GeSnO4 in #65 by CHGNet 0.3.0+D3(BJ) (machine-learned potential) -> cell volume per atom 11.0 Å3/atom